Crystal  Case  Method  Remark  Free-surface segregation energy from an interstitial site in bulk NiAl (negative if bound) (solute on the Ta fracture surface) [eV]
interstitial C at the coincidence interface of NiAl(110) with bcc Ta(110)  solute coverage 1 atom per 0.70 nm², 2:3 coincidence cell, 0° rotation, Ta strained 0.1% and 0.1%  r2SCAN meta-GGA  not checked against measurements; an idealized interface, with no sites tried inside the Ta; the conductor would break within itself first  -4.41